Calculated properties

PtTe2 [P-3m1]
functional: r2SCAN+rVV10
density of electronic states g(E) within roughly 0.2 eV on either side of the Fermi level: 0.383 states/eV per atom
Fermi-surface average of vF: 5.438 10⁵ m/s